Calculated properties

1. monoclinic Ga3RhO6 in #14: DFT-r2SCAN density ρ 6.30 g/cm^3, ΔE vs. competing phases 16 meV/atom, cohesive energy per atom 4.88 eV/atom
2. orthorhombic Ba5Ga2 in #72: DFT-PBEsol formation energy from the elements -0.22 eV/atom
3. LiCa7Mg16F48 in C2, (110) surface: DFT-r2SCAN (remark: may be polar) surface energy σ 0.68 J m⁻²
4. Sc6HfZr2 in Amm2, (100) surface: DFT-PBEsol surface energy σ 1.50 J m⁻²